Calculated properties

a 3-atom Ag cluster on bare NiAl(110), lowest flat-lying form by r²SCAN+rVV10 → shortest Ag-Ag bond length in the cluster 2.87 angstrom, closest contact with a surface Ni atom 2.54 angstrom, Q_Bader of the cluster -0.61 e, cluster-projected net spin moment, Hirshfeld scheme 0.0 μB, cluster–support adhesion energy, E_adh (gas-phase cluster fixed in the adsorbed geometry as reference, positive for binding) 6.32 eV
MoP in P-6m2, hexagonal, vacancy-mediated migration of copper, P-site species + V_P pair, chemical-potential range cut off by elemental precipitation or spontaneous vacancies, stability against other compounds not imposed by PBEsol on r²SCAN geometries (remark: the same calculation in r2SCAN missed its lab check; diffusion in real samples may be far faster) → diffusion activation energy at the equilibrium vacancy concentration under Mo-rich conditions 3.62 eV, diffusion activation energy at the equilibrium vacancy concentration under P-rich conditions 5.15 eV
Lu,Nb:HfO2, orthorhombic Pbcn, 6.25% Lu + 6.25% Nb on cation sites, zero pressure, one Hf28Lu2Nb2O64 SQS by r²SCAN+rVV10 → CN_eff(O) 2.9, average bond length of O 2.076 angstrom
clean Ge(001)-(2×1) under +1.5% biaxial strain, reaction GeH4(g) → GeH3* + H* (dissociative adsorption) at the two atoms of one dimer (bare Ge and bare Ge), 2.64 nm² supercell by r²SCAN+rVV10 (remark: this method missed its lab check on barriers) → activation barrier relative to the adsorbed state 0.58 eV, TS energy vs. separated reactants 0.18 eV, reverse barrier height Eb,rev 1.86 eV, ΔE‡_overall, largest rise from any state to a subsequent one 0.58 eV
formation of InF3⁺, InF3 and 2 outgoing electrons by electron impact on gas-phase [InF3]2 by ωB97M-V//ωB97X-D3(BJ) (remark: not checked against measurements) → 0 K thermochemical threshold energy 15.02 eV
reaction SnH(OH)3(g) + e⁻ → SnH(OH)2(g) + OH⁺(g) + 2e⁻ by r²SCAN-D4//ωB97X-D3(BJ) (remark: not checked against measurements) → 0 K thermochemical threshold energy 16.71 eV
amorphous Al2O3 surface bearing 7.2 OH groups per nm², reaction [C5H7O2]* + AlMe2(OiPr) → Me* + [C5H7O2]AlMe(OiPr)* (AlMe2(OiPr) = isopropoxodimethylaluminium) at a full inhibitor layer of acetylacetone (enol) (bound by Hacac + OH* → C5H7O2* + H2O; 3.6 per nm²), less one molecule per cell,, 1.11 nm² periodic slab, gas held at 10 Pa by transition-state theory on ωB97M-V//r²SCAN+rVV10 (remark: not checked against measurements; a higher saddle may lie on the way; one patch of a glass that a learned potential made; the product can fall back, so it assumes a further step that takes 1 s; the slab has a lower form; with estimated vibrations) → log10 of the net rate per site in s⁻¹ at 150 °C, ignoring competing reactions -7.3, log10 of the net rate per site in s⁻¹ at 250 °C, ignoring competing reactions -8.5, log10 of the net rate per site in s⁻¹ at 350 °C, ignoring competing reactions -9.7
polar orthorhombic Hf0.5Zr0.5O2 (space group 29) with cation-site Sc at 6.25% and compensating O vacancies on 1.56% of the O sublattice, -1% biaxially strained (111) film, disorder represented by a single Hf15Zr15Sc2O63 SQS, concerted polarization flip via Pbcm as the oxygens pass between cations from one side of their plane to the other by r²SCAN+rVV10 (remark: this method missed its lab check; real films switch at far lower fields) → forward-switching intrinsic Ec, from the steepest gradient of the energy–polarization path 16.8 MV/cm, Ec,int from the path's maximum slope, backward direction 15.9 MV/cm
aqueous species RuF2(OH)4²⁻, oct., spin mult. 3 by ωB97M-V/SMD//B3LYP-D4 with 12 explicit outer waters → total charge on the outer waters from IAO population analysis -0.60 e
gaseous Ir(cyclo[CH2CHCHCHCHCH])(MeCp) by ωB97M-V//ωB97X-D3(BJ) → ground-state spin degeneracy 2S+1 2
low-cristobalite SiO2 (101) facet terminated by single silanols at 4.9/nm², N atom (in C6H17N3Sn; bonded to 2 C and Sn; accepting an H bond from O; one of 3 alike) of the adsorbed product of the step O-Sn(NMe2)3* + H → O-Sn(NMe2)2(NMeCH2)* + H2 (earlier: Sn(NMe2)4 binds at O-H and loses NMe2 as HNMe2), surface coverage 0.61 nm⁻² by HSE06 ΔSCF on r²SCAN+rVV10 geometries (remark: not checked against measurements; the product may have lower forms; less sure, as electrons probably drifted into a level that the hole pulls down) → N 1s XPS peak shift in binding energy, referenced to the N site bonded to 2 C and Sn in the gas-phase TDMASn precursor 1.07 eV
bare Mo(110), adsorbed product of the step N2H4 → NH2* + NH2* (N2H4 dissociates at its N-N bond), coverage 0.89 per nm² by r²SCAN on r²SCAN+rVV10 geometries (remark: the product may have lower forms) → work function (WF) of the surface with the adsorbed species 4.04 eV